Simulation summary

We ran HSE06-D3(BJ) on r2SCAN+rVV10 geometries on a bilayer of α-In2Se3 (fourfold side up) on α-In2Se3 (fourfold side down) in AbBcA AcBbA stacking (under a vertical pressure of 2 GPa, sites lettered from the bottom, anions in capitals) (remark: not checked against measurements; a layer's own planes slip at some shifts, so it may keep its form only by symmetry; sensitive to the layer spacing, which this method didn't relax) and found that its energy (enthalpy) relative to AbBcA BaCcB stacking is 303.68 meV per unit cell.